Computed values

According to r2SCAN+rVV10, the reaction [C2H3O2]* + Mo(cht)(CO)3 → [C2H3O2]Mo(cht)(CO)2* + CO (Mo(cht)(CO)3 = tricarbonyl(cycloheptatriene)molybdenum) at a full inhibitor layer of acetic acid (bound by AcOH + OH* → C2H3O2* + H2O; 3.4 per nm²) on amorphous SiO2 with 4.1 OH per nm² (1.45 nm² cell) (remark: not checked against measurements; an unconfirmed saddle; one patch of a glass that a learned potential made; the slab has a lower form) has an apparent barrier (transition state vs. separated reactants) of 0.81 eV and a reaction barrier from the adsorbed state of 1.56 eV.